First-principles data

PBE run on AgNaO (#123) (remark: doubtful) finished: average DOS within approximately ±0.2 eV of the Fermi level = 0.086 states/eV per atom
PBEsol run on TaSiC2 (#160) finished: average DOS within approximately ±0.2 eV of the Fermi level = 0.383 states/eV per atom, average Fermi velocity = 3.733 10⁵ m/s, G_VRH = 92.83 GPa, Young's modulus (Voigt–Reuss–Hill average) = 242.6 GPa, single-crystal elastic constant C11 = 400.7 GPa, single-crystal elastic constant C12 = 122.9 GPa
r²SCAN run on A15 V3Si, -0.5% equibiaxial strain in (111) finished: average DOS within approximately ±0.2 eV of the Fermi level = 1.424 states/eV per atom, E(ε) − E(0) = 0.472 meV/atom, average of the two in-plane principal stresses (tension taken as positive) = -1.377 GPa
PBEsol run on Si5C4Ge (#156), at p = 8 GPa finished: average DOS within approximately ±0.2 eV of the Fermi level = 0.170 states/eV per atom
LDA+SOC run on TiNbCN (#123) finished: average DOS within approximately ±0.2 eV of the Fermi level = 0.363 states/eV per atom, average Fermi velocity = 7.472 10⁵ m/s
PBE run on B2NAs (#160) finished: average DOS within approximately ±0.2 eV of the Fermi level = 0.038 states/eV per atom
PBEsol run on CdCoO3 (#221) finished: average DOS within approximately ±0.2 eV of the Fermi level = 0.764 states/eV per atom, spin polarization ratio near the Fermi energy = -78.94 %, maximum local spin moment = 1.745 μ_B
revPBE+D3(BJ) run on Ba2PSbSe6 (#225), in the unit cell of Ba2PSbS6 finished: average DOS within approximately ±0.2 eV of the Fermi level = 0.462 states/eV per atom
LDA run on B20 MnGe (remark: doubtful) finished: average DOS within approximately ±0.2 eV of the Fermi level = 0.424 states/eV per atom, spin polarization ratio near the Fermi energy = -36.77 %
PW91 run on Hf3Zr2C5 (R-3m), +5.4% shear strain between [0001] and [1-100] finished: average DOS within approximately ±0.2 eV of the Fermi level = 0.139 states/eV per atom
r²SCAN run on SrZrNi4Si4 (P4mm) finished: average DOS within approximately ±0.2 eV of the Fermi level = 0.583 states/eV per atom
vdW-DF run on La2CoSiO6 (#123), in the unit cell of La2CoTiO6 finished: average DOS within approximately ±0.2 eV of the Fermi level = 0.291 states/eV per atom, spin polarization ratio near the Fermi energy = -66.41 %
r²SCAN run on PbCuPF (#123), in the unit cell of SnCuPF finished: average DOS within approximately ±0.2 eV of the Fermi level = 0.150 states/eV per atom, average Fermi velocity = 12.18 10⁵ m/s
PBEsol run on MnCo4Ni3 (#115), uniaxial strain ε = +1% along [001] finished: average DOS within approximately ±0.2 eV of the Fermi level = 0.979 states/eV per atom, spin polarization ratio near the Fermi energy = -34.09 %, maximum local spin moment = 3.041 μ_B, E(ε) − E(0) = 0.509 meV/atom, tension-positive uniaxial stress = 1.609 GPa
PBE run on HfZr4C2N3 (#8) finished: average DOS within approximately ±0.2 eV of the Fermi level = 0.252 states/eV per atom
PBE run on BiTaTe4 (#166) finished: average DOS within approximately ±0.2 eV of the Fermi level = 0.661 states/eV per atom
LDA run on Cu3Zn2Al5 (Cm), +2.4% uniaxial strain along [001], other dimensions held finished: average DOS within approximately ±0.2 eV of the Fermi level = 0.272 states/eV per atom, E(ε) − E(0) = 4.253 meV/atom, tension-positive uniaxial stress = 3.753 GPa
r2SCAN+rVV10 run on PbSi4C3Ge2 (R3m) finished: average DOS within approximately ±0.2 eV of the Fermi level = 0.141 states/eV per atom
PBE run on NbSiCSn (R3m) finished: average DOS within approximately ±0.2 eV of the Fermi level = 0.580 states/eV per atom, average Fermi velocity = 4.471 10⁵ m/s
LDA run on MnCoPd3Cu3 (#115) finished: average DOS within approximately ±0.2 eV of the Fermi level = 1.147 states/eV per atom, spin polarization ratio near the Fermi energy = -70.45 %, maximum local spin moment = 3.716 μ_B
PBEsol run on TaNbB2 (#38) finished: average DOS within approximately ±0.2 eV of the Fermi level = 0.221 states/eV per atom, average Fermi velocity = 6.093 10⁵ m/s
rVV10 run on RuCoNiSi6 (#107), at p = 1.5 GPa finished: average DOS within approximately ±0.2 eV of the Fermi level = 0.384 states/eV per atom
PBE run on ZrTaC2 (#166), uniaxial strain ε = -2% along [0001] finished: average DOS within approximately ±0.2 eV of the Fermi level = 0.271 states/eV per atom, average Fermi velocity = 7.326 10⁵ m/s
PBE+D3 run on Ag3Zn3Ge2 (Pmm2), +1.6% biaxial strain in the (001) plane finished: average DOS within approximately ±0.2 eV of the Fermi level = 0.345 states/eV per atom